| formula | space group | system | method | remark | result |
|---|---|---|---|---|---|
| Mg2HgSe3 | Cc | Se on Hg's site | r2SCAN+rVV10 with HSE06 band edges | further charges may be stable | trap level E$_{t}$ − E$_{v}$ (+/2+) 0.37 eV; trap depth E$_{c}$ − E$_{t}$ (+/2+) 1.83 eV; trap level E$_{t}$ − E$_{v}$ (0/+) 0.67 eV; trap depth E$_{c}$ − E$_{t}$ (0/+) 1.53 eV; trap level E$_{t}$ − E$_{v}$ (2-/0) 1.79 eV; trap depth E$_{c}$ − E$_{t}$ (2-/0) 0.41 eV |
| orthorhombic BaSi$_{2}$O$_{5}$ (barium disilicate) | Pnma, no. 62 | Cl$_{\mathrm{O}}$ center, Wyckoff 8d, x = 0.09, y = 0.04, z = 0.76, optimal growth conditions for forming this defect | r2SCAN with HSE06 band edges | - | formation energy E$_{f}$ of the defect with charge +1 for a Fermi level at the top of the valence band -2.12 eV; formation energy E$_{f}$ of the defect with charge 0 for a Fermi level at the top of the valence band 3.30 eV; formation energy E$_{f}$ of the defect with charge -1 for a Fermi level at the top of the valence band 7.61 eV |
| tetragonal silver bismuth chromium oxide AgBiCr$_{2}$O$_{8}$ | I$\bar{4}$, no. 82 | V$_{\mathrm{Ag}}$ center, in equilibrium with the host's decomposition products | r2SCAN with HSE06 band edges | further charges may be stable; By its imaginary polar vibration the perfect crystal would distort at 0 K, and these numbers are for the undistorted form | formation energy with the Fermi level at midgap 1.23 eV |
| tetragonal cadmium beryllium sulfide Cd$_{4}$BeS$_{5}$ | I$\bar{4}$, no. 82 | N$_{\mathrm{S}}$ center, 8g site at (0.08, 0.82, 0.79) | r2SCAN with HSE06 band edges | further charges may be stable | number of unpaired spins in charge state +2 1; number of unpaired spins in charge state +1 0.00; number of unpaired spins in charge state -1 0.00 |
| cubic manganese indium carbide Mn$_{3}$InC (100) | Pm$\bar{3}$m, no. 221 | terminated by Mn$_{2}$C over MnIn | DFT (r2SCAN) | - | work function φ 4.1 eV |
| Tm3Fe4Ge4 | Immm | (101) surface, ending in half a plane of Tm over Tm and Ge | DFT (r2SCAN) | - | work function φ 3.2 eV |
| CrRhAs | P-62m | (10-10) surface, ending in Cr over As | DFT (r2SCAN) | - | average surface formation energy 1.53 J m-2; mean direction-averaged surface stress (tensile positive) 1.6 N/m |
| orthorhombic intermetallic Sr$_{2}$Sn (101) | Pnma, no. 62 | terminated by Sr over Sn, from the bulk band edges | DFT (r2SCAN) | - | E$_{vac}$ − E$_{VBM}$ 3.0 eV |
| diamond-cubic Ge | Fd-3m | As on Ge's site next to a vacancy of Ge | hybrid DFT (HSE06) | - | spin magnetic moment in the 0 charge state 1 μB; spin magnetic moment in the -2 charge state 1 μB; spin magnetic moment in the -3 charge state 0 μB |
| HfSe$_{0.75}$S$_{2.25}$ | P2$_{1}$/m, no. 11 | random mixed crystal | r2SCAN+rVV10 | - | formation energy from the elements -1.3 eV per atom |
| monoclinic CaV$_{2}$O$_{6}$ (calcium metavanadate) | C2/m, no. 12 | Si$_{\mathrm{V}}$ center | r2SCAN with HSE06 band edges | further charges may be stable | trap level E$_{t}$ − E$_{v}$ (-/0) 2.19 eV; trap depth E$_{c}$ − E$_{t}$ (-/0) 2.32 eV |
| La2Ti2O5S2 | I4/mmm | S vacancy, in the growth that favours it most | r2SCAN with HSE06 band edges | further charges may be stable; By its imaginary polar vibration the perfect crystal would distort at 0 K, and these numbers are for the undistorted form | formation energy with the Fermi level at midgap -0.01 eV |